free-electron attachment to gas-phase Se(OH) producing the atomic selenium anion and neutral OH by ωB97M-V//ωB97X-D3(BJ) (remark: not checked against measurements) => minimum energy thermochemically required for the reaction at 0 K 0.83 eV
gas-phase ion-pair formation e⁻ + SnMe3(OCH2CF3) → SnMe2(OCH2CF3)⁺ + CH3⁻ + e⁻ by ωB97M-V//ωB97X-D3(BJ) (remark: not checked against measurements) => minimum energy thermochemically required for the reaction at 0 K 9.44 eV
gas-phase dissociative ionization e⁻ + AlCl2(OtBu) → AlCl2⁺ + OtBu + 2 e⁻ by PBE0-D3(BJ)//ωB97X-D3(BJ) (remark: not checked against measurements) => minimum energy thermochemically required for the reaction at 0 K 12.61 eV
reaction GeO2(g) + e⁻ → GeO(g) + O⁻(g) by CCSD(T)//ωB97X-D3(BJ) (remark: not checked against measurements) => minimum energy thermochemically required for the reaction at 0 K 1.58 eV
gas-phase dissociative ionization e⁻ + ZrCp(NMe2) → Zr(NMe2)⁺ (rearranged) + Cp + 2 e⁻ by PBE0-D3(BJ)//ωB97X-D3(BJ) (remark: not checked against measurements) => minimum energy thermochemically required for the reaction at 0 K 10.07 eV
gas-phase ion-pair formation e⁻ + HNsBu2 → CH3CH2CH(CH3)NH⁺ (rearranged) + CH3CHCH2CH3⁻ + e⁻, parent molecule: di-sec-butylamine by B2GP-PLYP-D3(BJ)//ωB97X-D3(BJ) (remark: not checked against measurements) => minimum energy thermochemically required for the reaction at 0 K 8.29 eV
the gas-phase dissociative ionization e⁻ + AlHEt → AlH + C2H5⁺ + 2 e⁻ by CCSD(T)//ωB97X-D3(BJ) (remark: not checked against measurements) => minimum energy thermochemically required for the reaction at 0 K 9.77 eV
neutral loss of N2 on electron ionization of gaseous Ir(CO)(N2) (products: Ir(CO)⁺ + N2 + 2 e⁻) by r²SCAN-D4//ωB97X-D3(BJ) (remark: not checked against measurements) => minimum energy thermochemically required for the reaction at 0 K 10.03 eV
gas-phase DEA channel AlH3(OH2) + e⁻ → AlH3⁻ + H2O by PBE0-D3(BJ)//ωB97X-D3(BJ) (remark: not checked against measurements) => minimum energy thermochemically required for the reaction at 0 K 0.27 eV
dissociative electron ionisation of an isolated ScF3 molecule giving neutral ScF2, F⁺ and 2 outgoing electrons by CCSD(T)//ωB97X-D3(BJ) (remark: not checked against measurements) => minimum energy thermochemically required for the reaction at 0 K 24.25 eV
polar dissociation of an isolated WO2I molecule to WOI⁺ and O⁻ by electron impact by PBE0-D3(BJ)//ωB97X-D3(BJ) (remark: not checked against measurements) => minimum energy thermochemically required for the reaction at 0 K 13.74 eV
the gas-phase dissociative electron attachment e⁻ + AsHBr → AsBr⁻ + H by r²SCAN-D4//ωB97X-D3(BJ) (remark: not checked against measurements) => minimum energy thermochemically required for the reaction at 0 K 1.42 eV